- a-MoO₃ surface (4.1 OH nm⁻²) representing the native oxide of molybdenum, reaction O-[C3H9Si]* + Hf(NMe2)4 → O-Hf(NMe2)3* + [C3H9Si]NMe2 (Hf(NMe2)4 = tetrakis(dimethylamido)hafnium) at a full inhibitor layer of (dimethylamino)trimethylsilane (bound by SiMe3(NMe2) + H* → SiC3H9* + C2H7N; 2.7 per nm²), less one molecule per cell,, 1.46 nm² periodic slab model: rev-vdW-DF2//r2SCAN+rVV10 (remark: not checked against measurements; a structure isn't fully relaxed; may be too low, as electrons probably enter the slab's coarsely sampled conduction band; one patch of a glass that a learned potential made) overall reaction energy, separated reactants to separated products -0.16 eV
- amorphous multicomponent oxide with In, Ga and Zn cations in a mole ratio of 10:1:1, In atom (bonded to 6 O; 3.41 Å from the defect) at an O vacancy holding one H (charge +1; as H on metal; the missing O was bonded to 3 In; nearest metals In at 2.0 Å, In at 2.3 Å, In at 2.4 Å, In at 3.1 Å and In at 3.6 Å): r2SCAN (remark: such values missed their lab check, which had only other elements; a learned potential made the glass) ¹¹⁵In NMR quadrupolar coupling parameter C_Q -222 MHz, electric-field-gradient (EFG) asymmetry η 0.59
- Cl atom elimination from BFCl₂ upon gas-phase electron capture to leave the BFCl⁻ anion: CCSD(T)//ωB97X-D3(BJ) (remark: not checked against measurements) 0 K thermochemical threshold energy 3.72 eV
- adlayer of tmeda on Co/Si-terminated CoSi2(110), 1.62 nm² cell, tmeda: tetramethylethylenediamine: rev-vdW-DF2 work function at an adsorbate density of 0.6 nm⁻² 3.91 eV, Bader net charge per adsorbed species (mean) at 0.6/nm² 0.13 e, work function at an adsorbate density of 1.2 nm⁻² 3.22 eV, Bader net charge per adsorbed species (mean) at 1.2/nm² 0.05 e, work function at an adsorbate density of 1.9 nm⁻² 3.40 eV, Bader net charge per adsorbed species (mean) at 1.9/nm² 0.02 e
- TiN (100), bare, reaction WF6 → WF6* (between the inhibitors) at a full inhibitor layer of butanethiol (bound by BuSH → C4H9S* + ½ H2; 5.6 per nm²), less one molecule per cell,, 1.78 nm² periodic slab model: optB88-vdW//r2SCAN+rVV10 (remark: not checked against measurements; the inhibitors move aside, over an unknown barrier; the reference layer relaxed to a lower form; the top may be a constrained point on the way into the layer) apparent activation energy relative to the separated reactants -0.50 eV, ETS − EIS, with the adsorbed state as initial state (IS) 0.18 eV
- SiC in P63mc, slip by 1/3[1-100] on (0001), 6H polytype, in the glide set, with 10×10²⁰ free electrons per cm³: HSE06 on r2SCAN geometries (remark: not checked against measurements) unstable SFE with out-of-plane relaxation only 3101 mJ/m², generalized stacking fault energy (GSFE) at the end of the slip path, relaxed only normal to the fault plane -26.1 mJ/m²
- amorphous indium-gallium oxide (1:2 In:Ga), Ga atom (bonded to 4 O; to 5 O without the defect; 2.16 Å from the defect) at an O vacancy holding two H (charge +2; as one H on metal and a hydroxyl; the missing O was bonded to 1 In and 2 Ga; nearest metals Ga at 1.8 Å, In at 2.1 Å, Ga at 2.2 Å, In at 3.3 Å and Ga at 3.6 Å): r2SCAN (remark: such values missed their lab check; a learned potential made the glass; the structure isn't a minimum in HSE06) gallium-71 quadrupolar coupling C_Q -23.4 MHz, electric-field-gradient (EFG) asymmetry η 0.71
- substrate-free Hf₀.₅Zr₀.₅O₂ film 3 cation layers thick, cut parallel to the (111) plane of the monoclinic P21/c crystal, Hf and Zr on alternating planes, each surface covered with 4 H₂O per 49 Å² cell: LDA on r2SCAN+rVV10 geometries (remark: not checked against measurements) energy above the monoclinic bulk (space group P21/c), with H₂O referenced to the free molecule at 0 K -268.8 meV per cation
- aqueous conversion of [In(HSO4)(H2O)5]²⁺ (octahedral, singlet, ligand bound by 1 sulfuryl O, protonated at sulfuryl O) to [In(HSO4)(H2O)6]²⁺ (capped trigonal prismatic, singlet, ligand bound by 1 sulfuryl O, protonated at sulfuryl O), balanced by liquid water; ligand, in any protonation state: sulfate: ωB97M-V/SMD//B3LYP-D4 with 12 explicit outer waters and a learned potential's vibrations (remark: not checked against measurements; unsure by about 10 kJ/mol) ΔG° at 25 °C 30.0 kJ/mol
- ordered Sc₀.₁₂₅Al₀.₈₇₅N in #8, substitutional boron on the nitrogen site, ordered compound, not a random alloy, Wyckoff site 2a, 4 × Al at d_avg = 1.94 Å: DD-RSH-CAM transition level ε(+/4+) measured from the VBM 2.25 eV, transition level ε(+/4+) measured down from the CBM 3.77 eV, transition level ε(0/+) measured from the VBM 2.56 eV, transition level ε(0/+) measured down from the CBM 3.46 eV, transition level ε(-/0) measured from the VBM 3.23 eV, transition level ε(-/0) measured down from the CBM 2.78 eV
- alpha-quartz silica, complex formed by substitutional phosphorus on the silicon site and an oxygen vacancy, lowest formation energy configuration for each q: HSE06 (remark: the supercell may bias an open shell's anisotropy; not checked against measurements) lowest eigenvalue of the elastic dipole tensor in charge state 0 (positive for lattice expansion) -5.1 eV, second-largest principal component of the elastic dipole tensor for charge state 0 (positive if the defect expands the lattice) -1.7 eV, largest principal value of the elastic dipole tensor in charge state 0 (positive for lattice expansion) 2.6 eV
- 1,3-CHD/Ir(111), 1.03 nm² cell, chd: 1,3-cyclohexadiene: r2SCAN+rVV10//rev-vdW-DF2 (remark: not checked against measurements; at best metastable in rev-vdW-DF2; a forced packing, past saturation) average adsorption energy per adsorbate at a coverage of 3.9 nm⁻² (negative if bound) -1.62 eV
- a-Si₃N₄ with 4.3 NH₂/nm² and 4.3 NH/nm², reaction [C5H7O2]* + Mo(cht)(CO)3 → [C5H7O2]Mo(cht)(CO)2* + CO (Mo(cht)(CO)3 = tricarbonyl(cycloheptatriene)molybdenum) at a full inhibitor layer of acetylacetone (enol) (bound by Hacac + NH2* → C5H7O2* + NH3; 3.4 per nm²), 1.16 nm² periodic slab model: rev-vdW-DF2//r2SCAN+rVV10 (remark: not checked against measurements; its edge-sharing tetrahedra may be unusually reactive; one patch of a glass that a learned potential made; the slab has a lower form) reaction energy from the separated reactants to the adsorbed products 0.48 eV, overall reaction energy, separated reactants to separated products 0.64 eV
- MeCHO adsorbed on hydroxylated α-Al2O3(0001), with 15.3 bridging OH per nm², associative (non-dissociative) adsorption at 0.73 nm⁻²: rev-vdW-DF2//r2SCAN+rVV10 (remark: not checked against measurements) E_ads (negative for stable adsorption) -0.50 eV
- BeTe (beryllium telluride) in #216, three-layer twin on (111), both boundaries taken together, periodic images 59 Å apart: HSE06 on r2SCAN geometries (remark: not checked against measurements; a shift away from the gap comes only from the repetition) theoretical decrease in band gap -0.017 eV, valence band maximum relative to that of the perfect crystal 0.016 eV, conduction band offset relative to the perfect crystal (positive upward) 0.033 eV
- an isolated pair of neutral Br and Mo atoms, lowest electronic state found: scalar-relativistic r2SCAN highest occupied molecular orbital energy at a separation of 0.3 Å -3.57 eV, highest occupied molecular orbital energy at a separation of 0.35 Å -4.26 eV, highest occupied molecular orbital energy at a separation of 0.4 Å -4.67 eV, highest occupied molecular orbital energy at a separation of 0.45 Å -5.34 eV, highest occupied molecular orbital energy at a separation of 0.5 Å -4.93 eV, highest occupied molecular orbital energy at a separation of 0.6 Å -3.70 eV